According to HSE06, NaYO2 in R-3m, rhombohedral has a mean electron effective mass of 0.42 electron masses.